Simulation summary

Calculations on zirconium oxide(010) surface (C2/m, no. 12) (7.4 Å slab) with HSE06 yield an electron affinity χ of 2.1 eV. As measured, ZrO2 (phase not stated) has an electron affinity of 2.5 eV. Calculations on Cd4 Se1 Te4 Zn1(11-20) surface (R3m, no. 160) (8.9 Å slab) with vdW-DF3-opt2 yield an electron affinity χ of 4.2 eV. Calculations on the (100) surface of PbCdZn2Se4 (I-4) (9.2 Å film) with HISS yield an electron affinity χ of 3.3 eV. With r2SCAN+rVV10, we obtain for an atomically thin sheet of tetragonal antiperovskite Li2HOCl (number of layers: 1) (remark: doubtful) an electron affinity χ of 4.6 eV.